Computed values

When Fd-3m PrPt2(111) on Cmcm Al2TiO5(010) is calculated with r²SCAN+rVV10 with HSE06 band edges (remark: this method failed a lab check: a barrier's change between two metals on one substrate; 4f levels left out), the n-type Schottky barrier height is 0.50 eV and the p-type Schottky barrier height is 4.23 eV.
When Er3Si5 on Si(111), with segregated Ca is calculated with r²SCAN with HSE06 band edges (remark: this method failed its lab check; 4f levels left out), the n-type Schottky barrier height is 0.34 eV and the p-type Schottky barrier height is 0.78 eV.
When a film of TiSi (110) on MgMoN<sub>2</sub> (0001) is calculated with r²SCAN+rVV10 with HSE06 band edges (remark: this method failed a lab check: a barrier's change between two metals on one substrate), the n-type Schottky barrier height is 1.45 eV and the p-type Schottky barrier height is -0.17 eV.
When P63/mmc Ti(0001) on Fm-3m RbCl(100) is calculated with r²SCAN+rVV10 with HSE06 band edges (remark: this method failed a lab check: a barrier's change between two metals on one substrate), the n-type Schottky barrier height is 0.44 eV and the p-type Schottky barrier height is 5.85 eV.
We ran r²SCAN with HSE06 band edges on ScIr2 on α-Ga2O3(11-20) (remark: this method failed its lab check) and found that its n-type Schottky barrier height is 0.70 eV and its p-type Schottky barrier height is 3.93 eV.
We ran r²SCAN with HSE06 band edges on ZrCr2 on CdTe(001) (remark: this method failed its lab check) and found that its n-type Schottky barrier height is 0.50 eV and its p-type Schottky barrier height is 0.75 eV.
We ran r²SCAN with HSE06 band edges on PdCoO2 on AlP(001) (remark: this method failed a lab check: a barrier's change between two contacts on one III–V crystal; this method failed a lab check: a barrier's change between two nitrides or other such compounds on Si or Ge) and found that its n-type Schottky barrier height is 1.39 eV and its p-type Schottky barrier height is 0.87 eV.
We ran r²SCAN+rVV10 with HSE06 band edges on In (101) in contact with TiO<sub>2</sub> (101) (anatase type) and found that its n-type Schottky barrier height is 0.11 eV.